Computed values

* Cu₃AgI₄ (copper silver iodide) [P4̄3m]: PBE0 (remark: doubtful: it includes the strain energy of another functional's geometry) energy of mixing from CuI and AgI in the F-43m structure 9.114 meV/atom
* CuAgI₂ (copper silver iodide) [P4̄m2]: LDA (remark: doubtful: it includes the strain energy of another functional's geometry) energy of mixing from CuI and AgI in the F-43m structure 8.760 meV/atom